DFT results

Crystal	Space group	Functional	Result
F4 Fe1 Sb1	C2/m	r2SCAN+U	largest spin magnetic moment in an atom-centered sphere 3.34 μB
Fe3 Pt5	Cmmm	r2SCAN meta-GGA	largest spin magnetic moment in an atom-centered sphere 3.48 μB
Fe12 P7 Zr2	P-6	r2SCAN meta-GGA	largest spin magnetic moment in an atom-centered sphere 2.36 μB
Ba2 Cu1 Mo1 O6	C2	r2SCAN+U	largest spin magnetic moment in an atom-centered sphere 0.67 μB; min E(other magnetic orders) − min E(altermagnetic orders) -0.7 meV per magnetic atom
C1 Cu1 O5 Sr2	I4/m	r2SCAN+U	largest spin magnetic moment in an atom-centered sphere 0.58 μB; splitting between spin-up and spin-down bands averaged over the top 1 eV of filled states 0.014 eV; average spin splitting within 1 eV above the conduction band minimum 0.024 eV; min E(other magnetic orders) − min E(altermagnetic orders) -0.1 meV per magnetic atom
Ba1 O6 Ru1 Te1	P312	r2SCAN meta-GGA	largest spin magnetic moment in an atom-centered sphere 1.16 μB
Cu2 Ni3	R-3m	r2SCAN meta-GGA	largest spin magnetic moment in an atom-centered sphere 0.80 μB
Al5 Fe2 Zr1	Cmme	r2SCAN meta-GGA	largest spin magnetic moment in an atom-centered sphere 2.32 μB
MnInZrSe3	Cmcm	r2SCAN meta-GGA	largest spin magnetic moment in an atom-centered sphere 3.91 μB
La1 O6 Ra1 Ru1 Zn1	Cm	r2SCAN meta-GGA	largest spin magnetic moment in an atom-centered sphere 1.51 μB
Co1 Pd1 Sc1 Zn1	F-43m	r2SCAN meta-GGA	largest spin magnetic moment in an atom-centered sphere 1.44 μB
Al1 Mn2 Pt5	Pbam	r2SCAN meta-GGA	largest spin magnetic moment in an atom-centered sphere 4.07 μB; min E(other magnetic orders) − min E(altermagnetic orders) -19 meV per magnetic atom